IrRuSc2, (110) thin film, ≈9-Å-thick layer | hybrid DFT (HSE06) | DOS within ~0.2 eV of EF 0.578 states/eV per atom
MoTaSi(10-10) slab in No. 189, 17.9 Å thin film | r2SCAN+SOC | DOS within ~0.2 eV of EF 0.434 states/eV per atom
MoTa6(10-11) slab in No. 148, 8.2 Å thin film | DFT (r2SCAN) | DOS within ~0.2 eV of EF 1.073 states/eV per atom
Ca2IrPdZn in Imm2, (100) surface, 4.2 Å film | optB88-vdW | DOS within ~0.2 eV of EF 0.535 states/eV per atom